Computed values

## α-NaFeO2-type SrHfN2 [R-3m], +1% biaxial strain in the (0001) plane
LDA results
energy relative to the unstrained structure: 3.437 meV per atom
average of the two in-plane principal stresses (tension taken as positive): 3.893 GPa

## Ag2InGaSe2Te2 [C2], +3% biaxial strain in the (001) plane
GGA-PBEsol results
energy relative to the unstrained structure: 12.34 meV per atom
average of the two in-plane principal stresses (tension taken as positive): 2.282 GPa

## Ruddlesden–Popper Sr3Ti2O7 [I4/mmm], +0.8% biaxial strain in the (001) plane
MACE-MPA-0 (machine-learned potential) results
energy relative to the unstrained structure: 1.379 meV per atom
average of the two in-plane principal stresses (tension taken as positive): 2.039 GPa

## monoclinic Si₆GeCSn₄ [#5], under biaxial strain of +2.4% in the (001) plane
HISS results
energy relative to the unstrained structure: 12.00 meV per atom
average of the two in-plane principal stresses (tension taken as positive): 3.511 GPa

## orthorhombic NbW₂Mo₉ [#71], under biaxial strain of +1.5% in the (010) plane
PET-OMat-S (machine-learned potential) results
energy relative to the unstrained structure: 8.803 meV per atom
average of the two in-plane principal stresses (tension taken as positive): 5.720 GPa

## cotunnite hafnia, under biaxial strain of +2.4% in the (001) plane
LDA results
energy relative to the unstrained structure: 15.35 meV per atom
average of the two in-plane principal stresses (tension taken as positive): 10.27 GPa

## orthorhombic ordered Mg₀.₅Zn₀.₅S₀.₅Se₀.₅ [#25], under biaxial strain of +1% in the (001) plane
r²SCAN results
energy relative to the unstrained structure: 0.928 meV per atom
average of the two in-plane principal stresses (tension taken as positive): 0.668 GPa

## tetragonal K₃VO₄ (tripotassium vanadate) [#121], under biaxial strain of -1% in the (001) plane
PET-OMat-S (machine-learned potential) results
energy relative to the unstrained structure: 0.474 meV per atom
average of the two in-plane principal stresses (tension taken as positive): -0.367 GPa

## wurtzite MgSe [P63mc], -0.75% uniaxial strain along [11-20]
r²SCAN results
energy relative to the unstrained structure: 0.237 meV per atom
σ (uniaxial, tension positive): -0.372 GPa

## BiSeO [I4/mmm], +2% uniaxial strain along [001], other dimensions held
GGA-PBEsol results
energy relative to the unstrained structure: 2.565 meV per atom
σ (uniaxial, tension positive): 2.209 GPa

## monoclinic InNbO₄ (indium niobate) [#13], shear strain of +1.5% between the [100] and [010] directions
GGA-PBEsol results
energy relative to the unstrained structure: 0.491 meV per atom
shear stress: 0.871 GPa

## monoclinic ordered In₀.₇₅Ga₀.₂₅Se₀.₇₅S₀.₂₅ [#8], uniaxially strained by +1.5% along [001]
rVV10 results
energy relative to the unstrained structure: 1.091 meV per atom
σ (uniaxial, tension positive): 0.818 GPa